First-principles data

When the reaction BuPO3H2 → O2P(OH)Bu* + H* (by O-H scission; BuPO3H2 = butylphosphonic acid) on bare molybdenum(110) (1.12 nm² cell) is calculated with r2SCAN+rVV10 (remark: this method missed its lab check on barriers), the activation barrier from the adsorbed state is 0.14 eV and the transition-state energy relative to the separated reactants is -1.88 eV.

We ran RPBE-D3//r2SCAN+rVV10 on SiF<sub>4</sub> adsorbed on the amorphous Al<sub>2</sub>O<sub>3</sub> surface carrying 7.2 OH per square nanometre (coverage 0.90 per nm², intact) (remark: not checked against measurements; one small patch, and a learned potential made the glass; the surface is metastable, as it has a lower form; a bond of the surface opens) and found that its E<sub>slab</sub>+ads − E<sub>slab</sub> − E<sub>ads</sub>,free is -0.70 eV.

We ran transition-state theory with Eckart tunneling on ωB97M-V//ωB97X-D3(BJ) on the gas-phase oxidative addition Ru(dmbd)(CO)2 + CH4 → RuH(dmbd)(CH3)(CO)2 (dmbd: 2,3-dimethylbutadiene) (remark: this method missed its lab check on rates; may be far slower at low pressure) and found that its base-10 logarithm of the limiting high-pressure rate constant k<sub>∞</sub> in cm³ molecule⁻¹ s⁻¹ at 100 °C is -21.3, its base-10 logarithm of the limiting high-pressure rate constant k<sub>∞</sub> in cm³ molecule⁻¹ s⁻¹ at 200 °C is -19.6, its base-10 logarithm of the limiting high-pressure rate constant k<sub>∞</sub> in cm³ molecule⁻¹ s⁻¹ at 300 °C is -18.5 and its base-10 logarithm of the limiting high-pressure rate constant k<sub>∞</sub> in cm³ molecule⁻¹ s⁻¹ at 400 °C is -17.7.

When the F–F complex (F<sub>O</sub>–F<sub>O</sub>) in monoclinic hafnium oxide (charge -2, on the O site with 3 Hf at 2.04 to 2.14 Å, atom: F with 3 Hf at 2.16 to 2.80 Å, 1 F at 2.29 Å and 4 O at 2.43 to 2.74 Å, part of the defect) is calculated with PBEsol ΔSCF on r2SCAN geometries (remark: such values missed their lab check, which had only other elements), the F 1s core-level shift with respect to F_O in the +1 charge state is -1.69 eV.

We ran rev-vdW-DF2 on (CH3)2NNH2 on EtCp-precovered Ru(0001) (1.9 EtCp/nm²) (slab cell with a surface area of 1.59 nm²) (remark: this method missed its lab check on clean surfaces; the clean surface's cell may differ in width) and found that its shift in adsorption energy vs. the clean surface (positive if weaker) is 0.67 eV.

When the (10-10) surface of Ni2Al3 (P-3m1) (outer planes as cut: Al/AlNi/AlNi/Al at depths of 0.0/1.2/2.3/3.5 Å, axes: 4.0 × 4.0 × 4.9 Å) is calculated with rev-vdW-DF2 (remark: not checked against measurements), the workfunction is 4.10 eV.

When Cl in place of one Ni atom in the top plane of the Ni-terminated δ-Ni2Si(100) surface (axes b < a < c, Cl relaxes off the site) is calculated with RPBE on rescaled rev-vdW-DF2 geometries (remark: the same calculation in rev-vdW-DF2 missed its lab check on pure metals; metastable, as the impurity lies lower away from the site; reference state: metastable, as a structure with a displaced host atom lies lower), the E<sub>seg</sub> (vs. equivalent site 4.4 Å deep, negative when this site is preferred) is -5.52 eV.

When the polar Pca2₁ phase of ZrO<sub>2</sub> with 3.12 cat.% Ba and compensating vacancies on 1.56% of O sites ((001) film at 0% biaxial strain, one quasi-random Zr31BaO63 cell, single domain, axis 1 the long one and 3 along the polarization as counted from fluorite) is calculated with r2SCAN+rVV10 (remark: not checked against measurements), the d<sub>33</sub>,f along the film normal is -4.60 pm/V.

We ran ωB97X-D3(BJ) on gaseous RuO2 (name: ruthenium dioxide) and found that its E<sub>ZPE</sub> is 0.143 eV.

When the etch step (*O)3Si(CF3) + H2O(g) → (*O)2Si(CF3)(OH) + *OH (H2O breaking the Si-O back bond) on low-cristobalite SiO<sub>2</sub>(101) carrying 4.9 single silanol (≡Si–OH) sites per nm² (1.63 nm² cell) is calculated with RPBE//r2SCAN+rVV10 (remark: not checked against measurements), the binding energy of the reactant to the surface (negative if bound) is -0.23 eV, the E(product) − E(separated reactants) is 0.38 eV and the reaction energy from separated reactants to product at the most favorable site found is 0.26 eV.

We ran r2SCAN+rVV10 on a regular Al-O bond near the interface of amorphous Al2O3 on amorphous InGaZn4O7 (1.3 Å into the amorphous Al2O3 from interface 2, total charge 0, reaction: among the atoms of Al-O + HF, a step that breaks Ga-O, In-O, Zn-F, Zn-O, O-Al, O-H, Al-O and Al-O and forms In-O, Zn-O, O-Al, O-H, O-Al, Al-O, Al-F and Al-F) (remark: one path at one site in one model; not checked against measurements) and found that its energy change from the isolated neutral site and gaseous HF to the initial state is -0.37 eV and its energy change from the isolated neutral site and gaseous HF to the final state is 0.03 eV.

When wurtzite AlN with Mg on 16.7% of the cation sites and Si on 16.7% of the cation sites ((0001) film at +1% biaxial strain, one quasi-random Al32Mg8Si8N48 cell) is calculated with DFT (r2SCAN) (remark: not checked against measurements), the a-axis lattice parameter is 3.151 angstrom and the c-axis length is 4.960 angstrom.

We ran hybrid DFT (HSE06) on an interstitial C atom in β-silicon nitride (P6<sub>3</sub>/m) (in the lowest form on its migration path) (remark: not checked against measurements) and found that its lowest diagonal component of the elastic dipole tensor in its principal axes, for charge state -2 and a Fermi level at the valence band edge (positive if it swells the crystal) is -4.6 eV, its P<sub>2</sub> (principal elastic dipole components ordered P<sub>1</sub> ≤ P<sub>2</sub> ≤ P<sub>3</sub>, positive = expansive), q = -2, E<sub>F</sub> = E<sub>VBM</sub> is 23.2 eV and its P<sub>1</sub> in the -2 charge state for E<sub>F</sub> = E<sub>v</sub> (elastic dipole principal values ordered P<sub>1</sub> ≥ P<sub>2</sub> ≥ P<sub>3</sub>, positive for dilatation of the crystal) is 25.7 eV.

We ran LC-ωPBE on an unsaturated bond on a Ga atom bonded to three N atoms, close to the interface of SiO<sub>2</sub> on the polar faces of GaN (0.7 Å into the GaN from interface 1, the Ga face, (0001), of GaN against SiO2, total charge 0, reaction: Ga• + H2O → Ga-OH + H) (remark: one path at one site in one model; the released atom ends up bonded, not free; an end point may not be fully relaxed; may include a change elsewhere in the stack; not checked against measurements) and found that its E<sub>a</sub>,fwd is 1.83 eV.

When a free-standing (101) film of 4 cation layers cut from rutile (P42/mnm) SnO2 (bare) is calculated with one-shot HSE06 on r2SCAN+rVV10 orbitals and geometries (remark: not checked against measurements; a one-shot gap may be too wide; the k-mesh can miss a band edge), the depth of the bulk conduction band minimum below the mean vacuum level of the two faces is 5.89 eV.

When an O atom (of a hydroxyl; neighbours Zn at 1.97 Å (which has 4 O), In at 2.20 Å (6 O); H at 0.988 Å; 0.99 Å from the defect) at interstitial H (charge +1; as a hydroxyl; nearest metals Zn at 2.4 Å, In at 2.6 Å, Ga at 2.7 Å, In at 3.1 Å and In at 3.1 Å) in In-Ga-Zn oxide (amorphous, 3:1:1 metal atomic ratio) is calculated with LAK ΔSCF on r2SCAN geometries (remark: a learned potential made the glass; without the cell's charged background, about 0.2 eV higher per unit of positive charge), the O 1s chemical shift in binding energy, referenced to the average of all O sites in the defect-free film is 0.75 eV.